Simulation summary

compound, functional, remark, result
Mn_W–H_ad defect pair in a free-standing trigonal-prismatic (2H) WSe2 monolayer, rev-vdW-DF2, the same atoms are lower as another defect; not checked against measurements, "formation energy when neutral (from α-Mn, H2 gas and bcc W) 2.24 eV"
Mo-site Ta in free-standing 2H-MoSe2 single layer, r²SCAN+rVV10, not checked against measurements, formation energy when neutral (from bcc Ta and bcc Mo) -0.30 eV
yttrium atom replacing selenium in a free-standing 1T-PtSe2 monolayer, HSE06 hybrid DFT, "depends on the cell's size; the same atoms are lower as another defect; a hybrid suits the metal reservoir poorly; a lower bound, as the guest's own compounds aren't counted; not checked against measurements", "formation energy when neutral (Pt-rich, with Y from hcp Y) -1.09 eV; formation energy when neutral (Se-rich, with Y from hcp Y) -0.32 eV"
oxygen atom replacing selenium in a free-standing 1T-ZrSe2 monolayer, r²SCAN+rVV10, not checked against measurements, formation energy when neutral (from O2 gas and solid Se) -2.76 eV
Se_ad on free-standing puckered single-layer SnSe, r²SCAN+rVV10, not checked against measurements, formation energy when neutral (from solid Se) 0.39 eV; formation energy when neutral (Sn-rich) 1.04 eV; formation energy when neutral (Se-rich) 0.39 eV
Re on Mo's site in free-standing monolayer MoS2 (2H) under 2% biaxial compression, rev-vdW-DF2, not checked against measurements, formation energy when neutral (from hcp Re and bcc Mo) 1.94 eV
S-site Sn in free-standing 2H-WS2 single layer, rev-vdW-DF2, "a lower bound, as the guest's own compounds aren't counted; not checked against measurements", "formation energy when neutral (W-rich, with Sn from α-Sn) 2.00 eV; formation energy when neutral (S-rich, with Sn from α-Sn) 3.24 eV"
Sn_BV_N centre in freestanding single-layer hexagonal BN, r²SCAN+rVV10, "depends on the cell's size; a lower bound, as the guest's own compounds aren't counted; not checked against measurements", "formation energy when neutral (B-rich, with Sn from α-Sn) 5.97 eV; formation energy when neutral (N-rich, with Sn from α-Sn) 5.97 eV"
Se-substitutional Sb in freestanding ML InSe, r²SCAN+rVV10, "a lower bound, as the guest's own compounds aren't counted; not checked against measurements", "formation energy when neutral (In-rich, with Sb from solid Sb) 1.06 eV; formation energy when neutral (Se-rich, with Sb from solid Sb) 2.26 eV"
Sb on Te's site in free-standing monolayer 2H-MoTe2, r²SCAN+rVV10, "a lower bound, as the guest's own compounds aren't counted; not checked against measurements", "formation energy when neutral (Mo-rich, with Sb from solid Sb) 1.00 eV; formation energy when neutral (Te-rich, with Sb from solid Sb) 1.33 eV"
Si-substitutional Mo in freestanding ML MoSi2N4, rev-vdW-DF2, not checked against measurements, formation energy when neutral (from bcc Mo and diamond-structure Si) 4.57 eV
S-substitutional O in freestanding ML GaS, r²SCAN+rVV10, "a lower bound, as the guest's own compounds aren't counted; not checked against measurements", "formation energy when neutral (Ga-rich, with O from O2 gas) -2.86 eV; formation energy when neutral (S-rich, with O from O2 gas) -1.39 eV"
O on S's site in free-standing monolayer 1T-SnS2, HSE06 hybrid DFT, not checked against measurements, formation energy when neutral (from O2 gas and α-S) -1.25 eV
an adatom of Pd on free-standing monolayer PdSe2 (pentagonal), HSE06 hybrid DFT, a hybrid suits the metal reservoir poorly; not checked against measurements, formation energy when neutral (from fcc Pd) 1.08 eV; formation energy when neutral (Se-rich) 2.38 eV; formation energy when neutral (Pd-rich) 1.08 eV
F_ads on free-standing monolayer penta-PdS2, HSE06 hybrid DFT, a hybrid suits the metal reservoir poorly; not checked against measurements, formation energy when neutral (from F2 gas) -0.75 eV
Sn-substitutional Ag in freestanding ML SnO, rev-vdW-DF2, "a lower bound, as the guest's own compounds aren't counted; not checked against measurements", "formation energy when neutral (Sn-rich, with Ag from fcc Ag) 3.16 eV; formation energy when neutral (O-rich, with Ag from fcc Ag) 0.54 eV"
Nb on Hf's site in free-standing monolayer 1T-HfS2, rev-vdW-DF2, "a lower bound, as the guest's own compounds aren't counted; not checked against measurements", "formation energy when neutral (Hf-rich, with Nb from bcc Nb) 2.29 eV; formation energy when neutral (S-rich, with Nb from bcc Nb) -2.43 eV"
Ru on Pt's site in free-standing monolayer 1T-PtS2, rev-vdW-DF2, not checked against measurements, formation energy when neutral (from hcp Ru and fcc Pt) 1.18 eV
substrate-free 1L 1T-HfSe2 containing an intralayer Hf interstitial, HSE06 hybrid DFT, depends on the cell's size; the same atoms are lower as another defect; not checked against measurements, formation energy when neutral (from hcp Hf) 2.28 eV; formation energy when neutral (Hf-rich) 2.28 eV; formation energy when neutral (Se-rich) 6.93 eV
bromine atom replacing sulfur in a free-standing 1T-ZrS2 monolayer, HSE06 hybrid DFT, "depends on the cell's size; a lower bound, as the guest's own compounds aren't counted; not checked against measurements", "formation energy when neutral (Zr-rich, with Br from solid Br) -2.34 eV; formation energy when neutral (S-rich, with Br from solid Br) 0.31 eV"